Simulation summary

crystal  symmetry  case  functional  result
CaIr2Sn2  Cmme  -  vdW-DF3-opt2  density of states within about 0.4 eV of the Fermi level 0.482 states/eV per atom
AlB2-type NbB2  P6/mmm  -  HSE12s  density of states within about 0.4 eV of the Fermi level 0.284 states/eV per atom
Rh3Pd  P4/mmm  Ir substituting for Rh (next to 12 Rh), 1 in 24  r²SCAN+SOC  density of states within about 0.4 eV of the Fermi level 1.389 states/eV per atom
Ni3In  Pm-3m  W substituting for In, 1 in 8  LDA  density of states within about 0.4 eV of the Fermi level 1.138 states/eV per atom; net spin moment of the cell 0.002 μB; largest spin moment on one atom 0.000 μB
Ti2WC2  R3m  -  r²SCAN+SOC  density of states within about 0.4 eV of the Fermi level 0.271 states/eV per atom
WPt6Au  P4/mmm  neutral W_{Au}, 32-site supercell  mBEEF  density of states within about 0.4 eV of the Fermi level 0.699 states/eV per atom
Pt2CuAl  I4/mmm  neutral V_{Pt}, 32-site supercell  HSE06  density of states within about 0.4 eV of the Fermi level 0.199 states/eV per atom
La6SiP2Se3  C2/m  neutral H_{i}, 36-site supercell  r²SCAN  density of states within about 0.4 eV of the Fermi level 0.343 states/eV per atom
Y2Co5Ni5  Pmmm  Pd_{Ni} (next to 4 Co and 4 Ni), 1 in every 10 substituted  GGA-PBEsol  density of states within about 0.4 eV of the Fermi level 1.230 states/eV per atom; spin polarisation near the Fermi level -52.86 %; net spin moment of the cell 16.85 μB; largest spin moment on one atom 1.522 μB
WRh3  P6_3/mmc  Ru_{W}, 1 in every 6 substituted  HSE06  density of states within about 0.4 eV of the Fermi level 0.668 states/eV per atom
Y3Pd2Zn  P4/mmm  Co_{Pd}, 1 in every 8 substituted  WC  density of states within about 0.4 eV of the Fermi level 0.721 states/eV per atom
SrLa3Au4  P4/mmm  -  MS0  density of states within about 0.4 eV of the Fermi level 0.707 states/eV per atom
NiAs-type niobium monosulfide  -  W_{Nb}, 1 in every 24 substituted  r²SCAN  density of states within about 0.4 eV of the Fermi level 0.605 states/eV per atom
Sc3Cu6Ga5  C2/m  neutral Ga-on-Sc antisite (17-fold site), 28-atom cell  r²SCAN  density of states within about 0.4 eV of the Fermi level 0.430 states/eV per atom
SrNb6Sn6  P6/mmm  -  rSCAN  density of states within about 0.4 eV of the Fermi level 0.521 states/eV per atom
Ni2H  P-3m1  -  AM05  density of states within about 0.4 eV of the Fermi level 1.526 states/eV per atom; spin polarisation near the Fermi level -8.12 %; largest spin moment on one atom 0.077 μB